First-principles data

Within r²SCAN, Rb2Be8AsP5 (P2/m) is found to have an E_f of -0.4 eV atom⁻¹.

Within PET-OMat-S (machine-learned potential), Fe5CoPd3Pt (Pmm2) is found to have an E_f of -0.1 eV atom⁻¹.

Within BEEF-vdW, TaCoTe2 (P21/c) (remark: doubtful: it includes the strain energy of another functional's geometry) is found to have an E_f of -0.3 eV atom⁻¹.

Na2InGaSe4 (I-4) was studied in PBEsol+D3(BJ) (remark: doubtful: it includes the strain energy of another functional's geometry), where its E_f equals -0.7 eV atom⁻¹.

Within HSE, Sn2SiGe4C (Pm) (remark: doubtful: it includes the strain energy of another functional's geometry) is found to have an E_f of 0.4 eV atom⁻¹.

CrAlSe3 (Cmc21) was studied in MS-B86bl (remark: doubtful: it includes the strain energy of another functional's geometry), where its E_f equals -0.7 eV atom⁻¹.

Y2Pt (Pnma) was studied in WC (remark: doubtful: it includes the strain energy of another functional's geometry), where its E_f equals -0.9 eV atom⁻¹.

Ta2RuNiSn2 (I-42d) was studied in r²SCAN, where its E_f equals -0.3 eV atom⁻¹.

Within GGA-PBEsol, NiSbO4 (I41md) is found to have an E_f of -1.1 eV atom⁻¹.

PtAu3 (Pmmm) was studied in r²SCAN+SOC, where its E_f equals 0.0 eV atom⁻¹.

Sn2CdPb2SeTe4 (Amm2) was studied in vdW-DF (remark: doubtful: it includes the strain energy of another functional's geometry), where its E_f equals -0.4 eV atom⁻¹.

Within r²SCAN+D3(BJ)-ATM, Rh4Pt5 (I4/mmm) is found to have an E_f of 0.0 eV atom⁻¹.

LaPdGaAl (R3m) was studied in r²SCAN, where its E_f equals -0.8 eV atom⁻¹.

Within DFT-LDA, InGeTe3 (P21/m) is found to have an E_f of -0.1 eV atom⁻¹.

InGa5Al4P6Sb4 (C2) was studied in HSE, where its E_f equals -0.4 eV atom⁻¹.

A two-dimensional (2D) nanosheet of PdCuBr6 (C2/m) (1-layer slab) was studied in r²SCAN+D3(BJ), where its E_f equals -0.4 eV atom⁻¹.

La3ScCo4Ge2Si2 (I4mm) was studied in r²SCAN, where its E_f equals -0.6 eV atom⁻¹.

Within HSE, Zr6CN2 (P-31m) (remark: doubtful: it includes the strain energy of another functional's geometry) is found to have an E_f of -1.1 eV atom⁻¹.

GeScGaTe4 (I-4) was studied in GGA-PBEsol, where its E_f equals -0.3 eV atom⁻¹.

Hg2STe (I-42d) was studied in mBEEF (remark: doubtful: it includes the strain energy of another functional's geometry), where its E_f equals -0.2 eV atom⁻¹.

Within r²SCAN, AgGaO2 (I-42d) is found to have an E_f of -1.4 eV atom⁻¹.

Within r²SCAN, Sn2Pt2SSe7 (Cm) (remark: doubtful: it includes the strain energy of another functional's geometry) is found to have an E_f of -0.5 eV atom⁻¹.

Within DFT-LDA, NaPbIrH6 (F-43m) (remark: doubtful: it includes the strain energy of another functional's geometry) is found to have an E_f of -0.3 eV atom⁻¹.

Fe9Ge (C2/m) was studied in GGA-PBEsol, where its E_f equals -0.1 eV atom⁻¹.

Within HSE, CaMgCu (P4/nmm) (remark: doubtful: it includes the strain energy of another functional's geometry) is found to have an E_f of -0.1 eV atom⁻¹.

Co3Rh2PtNi2 (Cm) was studied in GGA-PBEsol, where its E_f equals 0.0 eV atom⁻¹.

GdScO3 (Pnma) was studied in HSE, where its E_f equals -3.7 eV atom⁻¹.

Within SCAN, YSc5Ga6O18 (P3) (remark: doubtful: it includes the strain energy of another functional's geometry) is found to have an E_f of -3.0 eV atom⁻¹.

SrCaMg4As2P2 (Cmmm) was studied in DFT-LDA (remark: doubtful: it includes the strain energy of another functional's geometry), where its E_f equals -0.8 eV atom⁻¹.

Cu2CdHg3Ga2Se8 (C2) was studied in PET-OMat-S (machine-learned potential), where its E_f equals -0.4 eV atom⁻¹.

Within HSE, VCl2I (Cmcm) (remark: doubtful: it includes the strain energy of another functional's geometry) is found to have an E_f of -1.4 eV atom⁻¹.

In8Sn3 (C2/m) was studied in WC (remark: doubtful: it includes the strain energy of another functional's geometry), where its E_f equals 0.0 eV atom⁻¹.